DFT results

RPBE//rev-vdW-DF2 predicts that the reaction Ni(iPr-dad)2* → Ni(CH3CH(CH2)NCHCHNCH(CH3)CH3)(iPr-dad)* + H* on Ni-terminated δ-Ni2Si(100) (axes b < a < c) (iPr-dad: 1,4-diisopropyl-1,4-diazabutadiene) (remark: the barrier may be too low, as DFT didn't follow the whole path) has an ETS relative to the gas-phase reactant of 1.20 eV.
r²SCAN-D4/SMD//B3LYP-D4 predicts that the aqueous cleavage of the Hf-O bond of Hf(OH)3-OSi(OH)3 (a cluster model of a silicate of Hf) by HCl (3 further explicit waters, etchant at 1 mol/L, its parts already together, a path on which the metal first binds the new group) (remark: this method missed its lab check; the change with temperature is unreliable; rough, as its top isn't a saddle; the metal has fewer neighbors than in many solids, so may react far more easily than its film; the metal may hold too few waters; ωB97M-V's barriers on metals are below measured ones; forms with a further bridge, which can be much lower, were left out) has a lg(k/s⁻¹) per bond from Eyring theory at 80 °C and c(preassociated etchant) = 1 mol/L of 2.7.
r²SCAN+rVV10 predicts that (O₂)_S in free-standing monolayer 2H-MoS₂ (remark: not checked against measurements) has a formation energy in the neutral charge state with gas-phase O₂ and α-S as references of -1.89 eV.
r²SCAN+rVV10//rev-vdW-DF2 predicts that AlH₂(Me-amd)* decomposition to AlH₂* and Me-amd* on Ir(111) (Me-amd: N,N'-dimethylacetamidinate) (remark: the same calculation in rev-vdW-DF2 missed its lab check; a bond is so stretched that an adsorbate may be little more than its pieces) has a transition-state energy relative to the adsorbed reactant of 0.68 eV.
harmonic transition-state theory on optB88-vdW//rev-vdW-DF2 predicts that the cyclo[CCCH₂CCCHCHCH](a) → CH₂CCCHCHCHCC(a) step on an IrAl(110) slab with mixed Al–Ir termination (remark: the same calculation in rev-vdW-DF2 missed its lab check on barriers; the barrier may be too low, as DFT didn't follow the whole path) has a lg(k_fwd/s⁻¹) at 200 °C of 3.3, a lg(k_fwd/s⁻¹) at 300 °C of 5.1, a lg(k_fwd/s⁻¹) at 400 °C of 6.4 and a log₁₀ of the backward rate constant kb (s⁻¹) at 300 °C of 5.4.
RPBE on rescaled r²SCAN geometries gives a free-standing 0.74 nm diameter [001] nanowire of NiSi in Pnma (20 atoms per repeat, as Ni10Si10) (remark: not checked against measurements; partly reconstructed from the ideal cut) an E − E_bulk per atom at 0 K of 0.704 eV atom⁻¹ and a surface excess energy based on nominal area at 0 K of 1.69 J m⁻².
r²SCAN + defect scattering theory predicts that a hydrogen interstitial defect (Hᵢ) in Mo₃Al in Pm3̄n (remark: not checked against measurements) has a dilute-limit defect resistivity per at.% of 1.33 μΩ cm per at.%.
r²SCAN+rVV10 gives the reaction Si3H8(g) → SiH(SiH3)2* + H* (dissociative adsorption) at the two atoms of one dimer (bare Si and bare Si) on otherwise Cl-covered Si(001)-2×1 (2.36 nm² cell) (remark: this method missed its lab check on barriers) an intrinsic activation energy (adsorbed state to transition state) of 0.23 eV, a TS energy relative to isolated reactants of -0.53 eV, a ΔE‡_rev of 2.06 eV and an overall activation energy (maximum energy increase from any state to any later state) of 0.23 eV.
r²SCAN on r²SCAN+rVV10 geometries predicts that reacted XeF2 (split into Xe (on Zn) and 2 × F (on Ga)) on bare amorphous InGaZnO4 (coverage 0.86 per nm²) (remark: one small patch, and a learned potential made the glass; other products may be lower) has a vacuum-level shift upon adsorption (vs. the adsorbate-free surface) of -0.02 eV.
LC-ωPBE-D3(BJ)/SMD//B3LYP-D4 with no outer waters and a literature proton hydration energy predicts that the dissociation of C₂HF₃O₂ into H⁺ and C₂F₃O₂⁻ in aqueous solution (ligand, in any protonation state: trifluoroacetate) (remark: the same calculation in ωB97M-V/SMD missed its lab check; the method's mean absolute error on like measurements is 3.8 log units) has a pK_a at 25 °C of -0.4.
transition-state theory on RPBE with r²SCAN+rVV10's prefactor gives Ta_1 on Cu(111) (remark: the same calculation in r2SCAN+rVV10 missed its lab check on barriers; only a scale, as the barrier is under 3 kT) a rate constant k_hop(25 °C) per path, easiest direction of 4e+11 s⁻¹, a rate constant k_hop(100 °C) per path, easiest direction of 5.4e+11 s⁻¹, a rate constant k_hop(250 °C) per path, easiest direction of 7.4e+11 s⁻¹ and a rate constant k_hop(400 °C) per path, easiest direction of 8.9e+11 s⁻¹.
LAK on r²SCAN geometries predicts that a Zn atom (bonded to 4 O at 1.92 to 1.99 Å) in amorphous phase of In-Ga-Zn-O with 1:3:2 cation stoichiometry (defect-free quenched configuration #7) (remark: such values missed their lab check; a learned potential made the glass) has a ⁶⁷Zn quadrupole coupling constant (C_Q) of 9.7 MHz.
harmonic transition-state theory on RPBE//rev-vdW-DF2 gives the surface reaction Ru(CO)₃_ads → Ru(CO)₂_ads + CO_ads over Ru(101̄1) (remark: a ligand is bound by another atom than usual; the barrier may be too low, as DFT didn't follow the whole path; an earlier saddle may be higher) a lg(k_fwd/s⁻¹) at 200 °C of 13.0, a lg(k_fwd/s⁻¹) at 300 °C of 13.1 and a lg(k_fwd/s⁻¹) at 400 °C of 13.1.
HSE06 ΔSCF on r²SCAN+rVV10 geometries predicts that a C atom (in C4H12N2Sn; bonded to 3 H and N; one of 4 alike) of the adsorbed product of the step O-H* + O-Sn(NMe2)3* → (O)2Sn(NMe2)2* + HNMe2 (earlier: Sn(NMe2)4 binds at O-H and loses NMe2 as HNMe2) on amorphous SiO₂ bearing 4.1 OH groups per square nanometer (surface concentration Γ = 0.69 nm⁻²) (remark: its lab check passed, but had no case like this; one small patch, and a learned potential made the glass; the surface is metastable, as it has a lower form; the product may have lower forms) has a C 1s BE (vs. E_vac of the adsorbate-free surface, one-point calibration to experiment) of 291.67 eV.
ωB97X-D3(BJ) gives gaseous GeH3(SiH3) (name: (silyl)germane) a zero-point energy of 1.313 eV, a lowest harmonic vibrational frequency of 124 1/cm and a maximum harmonic wavenumber ν̃_max of 2252 1/cm.
r²SCAN+rVV10//rev-vdW-DF2 gives solid In(CH2tBu)(acac)(Me) (CH2tBu has SMILES CC(C)(C)[CH2-]) (molecular solid, P21/c, 4 f.u. per primitive cell) (remark: the same calculation in rev-vdW-DF2 missed its lab check on differences between like compounds) a ΔE_sub (static, no vibrations) of 118.5 kJ/mol and a heat of sublimation at 298 K of 113.0 kJ/mol.
TASK on r²SCAN geometries predicts that InP (F-43m) with Si on 6.25% of the In sites (1.2×10²¹ cm⁻³) (periodic array of neutral dopants, at the undoped r2SCAN+rVV10 lattice, no spin-orbit coupling) (remark: not checked against measurements; the sampled k-points may miss some valleys) has an εF − εc of 0.777 eV.
HSE06 predicts that gadolinium at the silicon position (Gd_Si) in 4H-carborundum in P6₃mc (4H structure, k site of the Si sublattice, defect charge -1) (remark: from a small supercell, whose images affect the defect strongly) has a Gd self-force constant along the softest principal axis of 21.3 eV/Å², an on-site IFC of Gd (intermediate axis) of 23.6 eV/Å² and a largest eigenvalue of the on-site force-constant matrix of Gd of 23.6 eV/Å².
r²SCAN+rVV10//rev-vdW-DF2 gives AlCpI2 adsorbed on Al-terminated Al3Ti(110) (remark: the same calculation in rev-vdW-DF2 missed its lab check on binding energies; some starts fell apart, so it may be short-lived) a harmonic Gibbs free energy of adsorption at 10 Pa and 200 °C of -0.97 eV, a harmonic Gibbs free energy of adsorption at 10 Pa and 300 °C of -0.69 eV and a harmonic Gibbs free energy of adsorption at 10 Pa and 400 °C of -0.42 eV.
PBE0-D3(BJ)//ωB97X-D3(BJ) predicts that the gas-phase reaction SiCl3(CH2CH2CH3) + Si(O)(OSiH3)3 → SiCl3(CH2CH2CH2) + Si(OH)(OSiH3)3 (second reactant: a molecular model of a non-bridging oxygen, which is an Si-O radical; surface modeled: silica) (remark: not checked against measurements) has a ΔrH(298 K) of -83.7 kJ/mol.
HISS gives cadmium at the aluminum position (Cd_Al) in alpha-aluminum(III) oxide (spin magnetic moments of 2 and 1 μB in charge states +1 and 0, respectively) (remark: such values missed their lab check) an emission bandwidth at 0 K for electron capture by a center of charge +1 of 0.58 eV.
LDA predicts that wurtzite AlN alloyed with Zn and Sn at 8.33% and 8.33% of the cation sites, respectively (single-domain, fully relaxed Al₄₀Zn₄Sn₄N₄₈ supercell, one special quasi-random structure) (remark: not checked against measurements) has an e33 of 1.68 C m⁻², an e31 of -0.69 C m⁻², an e15 of -0.40 C m⁻² and an effective thin-film piezoelectric coefficient e31,f of -1.23 C m⁻².
HSE06 gives the carbon-vacancy pair (C_O–v_O) in ordered Hf₀.₅Zr₀.₅O₂ in Pc (chemically ordered alloy, most stable configuration at every charge state) (remark: not checked against measurements) a relaxation volume in charge state 0 of 3.7 Å³, a strain derivative of the formation energy in charge state 0 under tensile biaxial strain in the (001) plane of 16 meV/% and a strain derivative of the defect formation energy under uniaxial tension along [100], charge state 0 of 93 meV/%.
r²SCAN ΔSCF on r²SCAN+rVV10 geometries gives a Cl atom (bonded to Sn) of intact adsorbed SnCl4 on bare RuAl(110) (coverage 1.00 per nm²) (remark: its lab check passed, but had no case like this; partly dissociated, with a bond stretched by over 18%; at best metastable, as a reacted form is lower; a charge-transfer final state, so the main line may lie higher) an EB(Cl 2p3/2) (EF = 0, calibrated to one experimental line) of 198.01 eV.